Q: What does r2SCAN give for thorium diphosphate [Pa3̄]?
A: The pressure coefficient of the band gap dE_g/dP is 93.2 meV/GPa, the theoretical band gap volume deformation potential is -10.7 eV, the theoretical volume deformation potential of the minimum direct band gap is -10.6 eV and the bulk modulus B is 115 GPa.

Q: What does r²SCAN+rVV10 give for Al2TeSe2 [I41md]?
A: The pressure coefficient of the band gap dE_g/dP is -9.9 meV/GPa, the theoretical band gap volume deformation potential is 0.28 eV and the bulk modulus B is 28.1 GPa.

Task: estimate the r2SCAN result for SnCuNd₃S₇ [P6₃] (remark: 4f levels left out).
Answer: pressure coefficient of the band gap dE_g/dP 66.7 meV/GPa, theoretical band gap volume deformation potential -3.53 eV, theoretical volume deformation potential of the minimum direct band gap -3.54 eV and bulk modulus B 52.9 GPa

Task: estimate the r2SCAN result for Sr2MnGe2OS6 [P-421m].
Answer: pressure coefficient of the band gap dE_g/dP -30.6 meV/GPa, theoretical band gap volume deformation potential 1.41 eV, theoretical volume deformation potential of the minimum direct band gap 1.41 eV, d ln M/d ln V 0.05 and bulk modulus B 46.1 GPa